crystal  system  theory  remark  segregation energy from a substitutional site in bulk Si (negative if bound) (most stable site) [eV]
As substituting for Si at the Σ5 (001) twist grain boundary in diamond-cubic Si  defect charge +1, 1 atom per 1.48 nm² of GB plane  r2SCAN meta-GGA  not checked against measurements; no finite-size charge correction  -0.26